Computed values

formula	case	method	remark	thermodynamically stable charge state for all Fermi levels in the InP gap [e]
H interstitial near the interface between HfO2 and In-terminated InP(001)	0.5 Å into the amorphous HfO2 from interface 2, the lower cation-terminated (001) face of InP against HfO2, bonded to 1 H at charge +1, bonded to 1 Hf + 1 In at charge -1	TASK	one site in one model; shallow levels aren't counted; the defect moves or rebonds away from this site	1